First-principles data

Task: estimate the r²SCAN+U result for trigonal MgInUCl₆ in P3̄1c.
Answer: electron density of states mass 4.2 m_e, effective density of conduction states at 300 K 2.2e+20 per cm³, distance to the next conduction band of its spin 0.00 eV, distance to the conduction bottom of the other spin 0.25 eV, hole density of states mass 32 m_e and effective density of valence states at 300 K 4.5e+21 per cm³

Task: estimate the r²SCAN result for monoclinic Ca₂Ni₃Ga₉ in C2/c.
Answer: states at the Fermi level 0.17 per eV per atom

Task: estimate the r²SCAN result for monoclinic Ca₂NiC₂ in C2/c.
Answer: states at the Fermi level per eV per atom of its element (Ca 3d) 0.56, states at the Fermi level per eV per atom of its element (Ni 3d) 0.27 and states at the Fermi level per eV per atom of its element (C 2p) 0.22

Q: What does r²SCAN give for ScPd2In7 in I4/mmm?
A: The shear modulus is 33.1 GPa, the Young's modulus is 87.1 GPa, the Poisson ratio is 0.31, the density is 7.98 g/cm³, the hydrostatic bulk modulus is 78.1 GPa and the universal anisotropy index is 0.10.